{"formula": "amorphous SiO2 with 4.1 OH per 100 Å² of surface", "case": "reaction [C6H5O3P]H* + MoO2Cl2 → [C6H5O3P]MoO2Cl* + HCl at a full inhibitor layer of phenylphosphonic acid (bound by PhPO3H2 + OH* → PC6H6O3* + H2O; 3.4 per nm²), less one molecule per cell,, 10 Pa gas pressure, 1.45 nm² cell", "xc": "transition-state theory on ωB97M-V//r²SCAN+rVV10", "remark": "not checked against measurements; a chelated product may be lower; one patch of a glass that a learned potential made; the slab has a lower form; with estimated vibrations", "log10 of the reverse rate constant in s⁻¹ (400 °C)": 11.2}
{"formula": "bare Ru(0001)", "case": "reaction Hf(NMe2)4 → Hf(NMe2)3* + NMe2* (Hf(NMe2)4 = tetrakis(dimethylamido)hafnium) at a full inhibitor layer of benzenethiol (bound by PhSH → C6H5S* + ½ H2; 1.9 per nm²), 1.57 nm² cell, gas at 10 Pa", "xc": "transition-state theory on r²SCAN+rVV10", "remark": "not checked against measurements; an unconfirmed saddle; the inhibitors move aside, over an unknown barrier; with estimated vibrations", "log10 of the prefactor of the reaction from the adsorbed state in s⁻¹ (250 °C)": 8.6, "log10 of the rate constant of the reaction from the adsorbed state in s⁻¹ (250 °C)": -7.6}
{"formula": "(-111) facet of monoclinic HfO2 bearing 2.3 terminal and 2.3 bridging hydroxyl (OH) groups per square nanometer", "case": "reaction [C6H6N]* + Hf(NMe2)4 → NMe2* + [C6H6N]Hf(NMe2)3 (Hf(NMe2)4 = tetrakis(dimethylamido)hafnium) at a full inhibitor layer of aniline (bound by aniline + OH* → C6H6N* + H2O; 4.6 per nm²), in-plane cell area 1.31 nm²", "xc": "HSE06-D3(BJ)//r²SCAN+rVV10", "remark": "not checked against measurements; from a constrained structure, not a true saddle", "transition-state energy (relative to the separated reactants) [eV]": 7.08, "activation barrier (from the adsorbed state) [eV]": 7.78}
{"formula": "bare Cu(111) slab", "case": "tetrakis(dimethylamido)hafnium adsorbed on a full inhibitor layer of butyltrihydroxysilane (bound by Si(nBu)(OH)3 → SiC4H11O3* + ½ H2; 5.4 per nm²), less one molecule per cell,, in-plane cell area 1.48 nm²", "xc": "transition-state theory on optB88-vdW//r²SCAN+rVV10", "remark": "not checked against measurements; the reference layer relaxed to a lower form; with estimated vibrations", "log10 of the rate constant of molecular desorption in s⁻¹ (150 °C)": 10.8, "log10 of the rate constant of molecular desorption in s⁻¹ (250 °C)": 12.4}
{"formula": "bare W(110) slab", "case": "H2O adsorbed on a full inhibitor layer of butanoic acid (bound by nPrCOOH → C4H7O* + O* + ½ H2; 4.0 per nm²), 10 Pa gas pressure, 1.48 nm² cell", "xc": "transition-state theory on optB88-vdW//r²SCAN+rVV10", "remark": "r2SCAN+rVV10 missed its lab check on layers' densities and losses", "log10 of the equilibrium fractional coverage by the intact molecule, ignoring reactions (250 °C)": -8.2}
{"formula": "clean TiN(100)", "case": "MoO2Cl2 adsorbed on a full inhibitor layer of hexafluoroacetylacetone (enol) (bound by Hhfac → C5HO2F6* + ½ H2; 2.8 per nm²), less one molecule per cell,, in-plane cell area 1.78 nm²", "xc": "rev-vdW-DF2//r²SCAN+rVV10", "remark": "not checked against measurements; its electronic state is in doubt", "molecular adsorption energy (negative if bound) [eV]": -2.25}